Computed values

V2PtC (R3m) was studied in PET-OMat-S (machine-learned potential), where its VRH shear modulus G equals 104.3 GPa, its modulus of elasticity (Hill average) equals 270.8 GPa, its elastic stiffness coefficient c11 equals 377.7 GPa, its elastic stiffness coefficient c12 equals 130.1 GPa, its elastic stiffness coefficient c13 equals 149.5 GPa and its elastic stiffness coefficient c33 equals 399.1 GPa.
B2Ba3Hf3O12 (P-62m) was studied in GGA-PBEsol, where its VRH shear modulus G equals 48.45 GPa, its modulus of elasticity (Hill average) equals 130.4 GPa, its elastic stiffness coefficient c11 equals 241.4 GPa, its elastic stiffness coefficient c12 equals 86.05 GPa and its elastic stiffness coefficient c13 equals 88.15 GPa.
Within PET-MAD-S 1.6 (machine-learned potential), HgHfF6 (R-3) (remark: doubtful: it relaxed to a cell whose proportions differ from the given one's by over 8%) is found to have a VRH shear modulus G of 8.80 GPa, a modulus of elasticity (Hill average) of 20.96 GPa, an elastic stiffness coefficient c11 of 21.26 GPa, an elastic stiffness coefficient c12 of -3.14 GPa, an elastic stiffness coefficient c13 of 12.37 GPa and an elastic stiffness coefficient c33 of 40.51 GPa.
Within GGA-PBEsol, B2BeC2 (Pnnm) is found to have a VRH shear modulus G of 111.2 GPa, a modulus of elasticity (Hill average) of 273.9 GPa, a polycrystalline Poisson's ratio ν (Hill average) of 0.232, a longitudinal wave speed c_L in a polycrystal of 11.36 km s⁻¹ and a v_t (polycrystal) of 6.715 km s⁻¹.
BaCd4In4Sr3 (Pm) was studied in PET-OMat-S (machine-learned potential), where its VRH shear modulus G equals 15.84 GPa, its modulus of elasticity (Hill average) equals 40.68 GPa, its polycrystalline Poisson's ratio ν (Hill average) equals 0.284, its longitudinal wave speed c_L in a polycrystal equals 3.001 km s⁻¹, its v_t (polycrystal) equals 1.648 km s⁻¹ and its elastic Debye temperature θ_D equals 174.0 K.
Within PET-OMat-S+D3(BJ) (machine-learned potential), ordered AlSe0.5S0.5 (P2/m) is found to have a VRH shear modulus G of 17.10 GPa, a modulus of elasticity (Hill average) of 43.42 GPa, a frequency of the highest optical mode at Γ in the computed cell of 474.1 cm⁻¹ and a polycrystalline Poisson's ratio ν (Hill average) of 0.269.
Within PET-OMAD-S (machine-learned potential), ordered Ge0.5Si0.5C (R3m) is found to have a VRH shear modulus G of 157.2 GPa, a modulus of elasticity (Hill average) of 371.9 GPa, an elastic stiffness coefficient c11 of 433.2 GPa, an elastic stiffness coefficient c12 of 93.56 GPa, an elastic stiffness coefficient c13 of 60.26 GPa and an elastic stiffness coefficient c33 of 464.0 GPa.
Within MACE-MPA-0 (machine-learned potential), C3In4 (R-3m) is found to have a VRH shear modulus G of 20.95 GPa, a modulus of elasticity (Hill average) of 56.27 GPa, an elastic stiffness coefficient c11 of 121.7 GPa, an elastic stiffness coefficient c12 of 66.30 GPa, an elastic stiffness coefficient c13 of 46.92 GPa and an elastic stiffness coefficient c33 of 51.36 GPa.
Within DFT-LDA, AgGaHg2Te4 (I-42m) is found to have a VRH shear modulus G of 16.69 GPa, a modulus of elasticity (Hill average) of 45.03 GPa, an elastic stiffness coefficient c11 of 63.76 GPa, an elastic stiffness coefficient c12 of 43.03 GPa, an elastic stiffness coefficient c13 of 43.14 GPa and an elastic stiffness coefficient c33 of 61.78 GPa.
Within SevenNet-l3i5 (machine-learned potential), Br4InNaRb2 (P2/m) is found to have a VRH shear modulus G of 5.81 GPa, a modulus of elasticity (Hill average) of 15.43 GPa, a polycrystalline Poisson's ratio ν (Hill average) of 0.328, a longitudinal wave speed c_L in a polycrystal of 2.577 km s⁻¹, a v_t (polycrystal) of 1.304 km s⁻¹ and an elastic Debye temperature θ_D of 129.3 K.
Within PET-OMat-S (machine-learned potential), IrLiSe2 (P-3m1) is found to have a VRH shear modulus G of 33.36 GPa, a modulus of elasticity (Hill average) of 84.48 GPa, an elastic stiffness coefficient c11 of 157.9 GPa, an elastic stiffness coefficient c12 of 57.07 GPa, an elastic stiffness coefficient c13 of 34.48 GPa and an elastic stiffness coefficient c33 of 56.09 GPa.
AgNa2P (Cmcm) was studied in PET-OMAD-S+D3(BJ) (machine-learned potential), where its VRH shear modulus G equals 22.54 GPa, its modulus of elasticity (Hill average) equals 56.94 GPa, its polycrystalline Poisson's ratio ν (Hill average) equals 0.263, its longitudinal wave speed c_L in a polycrystal equals 4.242 km s⁻¹, its v_t (polycrystal) equals 2.407 km s⁻¹ and its elastic Debye temperature θ_D equals 294.9 K.
AlLa2Si2 (Immm) was studied in PET-OMat-S (machine-learned potential), where its VRH shear modulus G equals 41.32 GPa, its modulus of elasticity (Hill average) equals 102.7 GPa, its polycrystalline Poisson's ratio ν (Hill average) equals 0.243, its longitudinal wave speed c_L in a polycrystal equals 4.869 km s⁻¹, its v_t (polycrystal) equals 2.838 km s⁻¹ and its elastic Debye temperature θ_D equals 327.8 K.
Within SevenNet-l3i5 (machine-learned potential), Ge2PbSi5 (R3m) is found to have a VRH shear modulus G of 28.35 GPa, a modulus of elasticity (Hill average) of 73.96 GPa, an elastic stiffness coefficient c11 of 107.0 GPa, an elastic stiffness coefficient c12 of 45.36 GPa, an elastic stiffness coefficient c13 of 41.04 GPa and an elastic stiffness coefficient c33 of 98.98 GPa.
Bi2O6TiZn (R3) was studied in GGA-PBEsol, where its VRH shear modulus G equals 28.74 GPa, its modulus of elasticity (Hill average) equals 78.86 GPa, its elastic stiffness coefficient c11 equals 207.8 GPa, its elastic stiffness coefficient c12 equals 127.1 GPa and its elastic stiffness coefficient c13 equals 47.61 GPa.
Au3Fe6IrRh2 (C2/m) was studied in PET-OMat-S (machine-learned potential), where its VRH shear modulus G equals 72.34 GPa, its modulus of elasticity (Hill average) equals 187.1 GPa, its frequency of the highest optical mode at Γ in the computed cell equals 235.6 cm⁻¹, its mixing energy relative to Fe2RhAu and Fe2IrAu in the P4/mmm structure equals -1.902 meV per atom, its polycrystalline Poisson's ratio ν (Hill average) equals 0.293 and its longitudinal wave speed c_L in a polycrystal equals 4.369 km s⁻¹.
Within MACE-MPA-0 (machine-learned potential), PtPdIn (C2/m) is found to have a VRH shear modulus G of 40.31 GPa, a modulus of elasticity (Hill average) of 110.3 GPa, a polycrystalline Poisson's ratio ν (Hill average) of 0.369, a longitudinal wave speed c_L in a polycrystal of 3.782 km s⁻¹, a v_t (polycrystal) of 1.725 km s⁻¹ and an elastic Debye temperature θ_D of 225.1 K.
Within MACE-MPA-0 (machine-learned potential), Ga4InMgO8 (F-43m) is found to have a VRH shear modulus G of 60.37 GPa, a modulus of elasticity (Hill average) of 158.4 GPa, an elastic stiffness coefficient c11 of 186.3 GPa, an elastic stiffness coefficient c12 of 117.9 GPa, an elastic stiffness coefficient c44 of 88.24 GPa and a frequency of the highest optical mode at Γ in the computed cell of 605.0 cm⁻¹.
ordered PtSe0.5S0.5 (Fmmm) was studied in GGA-PBEsol, where its VRH shear modulus G equals 27.25 GPa, its modulus of elasticity (Hill average) equals 76.51 GPa, its frequency of the highest optical mode at Γ in the computed cell equals 399.4 cm⁻¹, its polycrystalline Poisson's ratio ν (Hill average) equals 0.404, its longitudinal wave speed c_L in a polycrystal equals 4.005 km s⁻¹ and its v_t (polycrystal) equals 1.609 km s⁻¹.
Hg2S2Te3Zn3 (Imm2) was studied in PET-MAD-S 1.6 (machine-learned potential), where its VRH shear modulus G equals 19.94 GPa, its modulus of elasticity (Hill average) equals 52.99 GPa, its polycrystalline Poisson's ratio ν (Hill average) equals 0.329, its longitudinal wave speed c_L in a polycrystal equals 3.504 km s⁻¹, its v_t (polycrystal) equals 1.771 km s⁻¹ and its elastic Debye temperature θ_D equals 196.4 K.
Ag2BeGeSe4 (I-42m) was studied in PET-OMat-S (machine-learned potential), where its VRH shear modulus G equals 23.24 GPa, its modulus of elasticity (Hill average) equals 60.83 GPa, its elastic stiffness coefficient c11 equals 66.53 GPa, its elastic stiffness coefficient c12 equals 42.92 GPa, its elastic stiffness coefficient c13 equals 42.43 GPa and its elastic stiffness coefficient c33 equals 93.15 GPa.
Within PET-OMat-S (machine-learned potential), ordered Cs0.5Li0.5I (Immm) is found to have a VRH shear modulus G of 4.71 GPa, a modulus of elasticity (Hill average) of 12.29 GPa, a polycrystalline Poisson's ratio ν (Hill average) of 0.304, a longitudinal wave speed c_L in a polycrystal of 2.131 km s⁻¹, a v_t (polycrystal) of 1.130 km s⁻¹ and an elastic Debye temperature θ_D of 106.3 K.
Within SevenNet-l3i5 (machine-learned potential), CHf3N3Ti (Pm-3m) is found to have a VRH shear modulus G of 144.9 GPa, a modulus of elasticity (Hill average) of 369.7 GPa, an elastic stiffness coefficient c11 of 524.6 GPa, an elastic stiffness coefficient c12 of 149.1 GPa, an elastic stiffness coefficient c44 of 121.8 GPa and a polycrystalline Poisson's ratio ν (Hill average) of 0.275.
In3Al5P6Bi2 (R3m) was studied in PET-MAD-S 1.6 (machine-learned potential), where its VRH shear modulus G equals 28.68 GPa, its modulus of elasticity (Hill average) equals 74.79 GPa, its elastic stiffness coefficient c11 equals 103.1 GPa, its elastic stiffness coefficient c12 equals 40.99 GPa, its elastic stiffness coefficient c13 equals 40.97 GPa and its elastic stiffness coefficient c33 equals 120.7 GPa.